DFT results

Compound  Symmetry  Method  Result
CrMnB<sub>3</sub>  #63  r²SCAN  maximum local moment m<sub>max</sub> 2.69 Bohr magnetons; saturation magnetisation μ_0M_s 0.00 T; absolute DOS spin polarization at E<sub>F</sub> 0.00 %; energy by which FM order is favored over the best competing order -44 meV per magnetic atom
BaNiGe  #62  r2SCAN+rVV10  net spin moment 0.00 μB/atom
Cd<sub>4</sub>GeSe<sub>6</sub>  #9  r2SCAN's bands fitted to HSE06's (with spin-orbit coupling)  band gap used in the calculation (HSE06 with spin-orbit coupling) 1.57 eV
AuSe<sub>2</sub>  #11  HSE  net spin moment 0.00 μB/atom
Cu<sub>2</sub>CdGeSe<sub>3</sub>S  #8  r²SCAN  aa component of the lattice thermal conductivity tensor at 300 K (BTE with r2SCAN force constants) 4.37 W m⁻¹ K⁻¹; κ<sub>L</sub> along b at 300 K (r2SCAN, phonon BTE) 3.92 W m⁻¹ K⁻¹; r2SCAN BTE lattice thermal conductivity along c at 300 K 4.08 W m⁻¹ K⁻¹; phonon mean free path at 50% cumulative lattice thermal conductivity at 300 K (BTE, r2SCAN) 165.8 nm; direction-averaged phonon thermal conductivity of the isotopically pure crystal at 300 K from the Boltzmann transport equation with r2SCAN 4.01 W m⁻¹ K⁻¹; fractional four-phonon contribution to the inverse lifetime of heat-carrying phonons at 300 K from Boltzmann transport theory at the r2SCAN level 15.2 %
Li<sub>5</sub>PdZn  #160  r²SCAN  volumetric mass density 3.21 g/cc; signed distance to the hull of all other phases (positive above) 33 meV atom⁻¹; cohesive energy 2.13 eV/atom; N(E<sub>F</sub>) 0.36 per eV per atom
Sc<sub>3</sub>CuAl<sub>3</sub>Ge<sub>2</sub>  #189  phonons alone in r2SCAN, at 300 K  electronic mean free path ℓ at T = 300 K from r²SCAN, with any spin–orbit coupling correction included 6.2 nm; phonon contribution to the electrical resistivity at 300 K at the r2SCAN level, with any spin-orbit coupling (SOC) correction included 31.68 micro-ohm cm
BaTi<sub>4</sub>O<sub>9</sub> (BT4)  #59  r2SCANh  volume 12.4 Å³/atom